Computed values

optB88-vdW//rev-vdW-DF2 run on the reaction Ir(cod)(Cp)* + O* → Ir(cyclo[CCHCHCHCH])(cod)* + OH* on Ir(111) precovered with 7.4 O per nm², 1.61 nm² cell, cod: 1,5-cyclooctadiene (remark: the same calculation in rev-vdW-DF2 missed its lab check on clean surfaces' barriers; a lower path, on which other bonds change too, may exist) finished: activation energy relative to the separately adsorbed reactants = 0.75 eV
RPBE//rev-vdW-DF2 run on reaction Cu(dmap)* + H* → Cu* + Hdmap* on Al/Cu-terminated θ-CuAl2(101), Hdmap: 1-dimethylamino-2-propanol, dmap: 1-dimethylamino-2-propoxide (remark: the surface itself rearranges; only an estimate, as no saddle converged) finished: activation energy relative to the separately adsorbed reactants = 1.52 eV